orthorhombic yttrium silver sulfide YAgS2 [P2_12_12_1]
functional: DFT-PBEsol
bulk modulus B: 71 GPa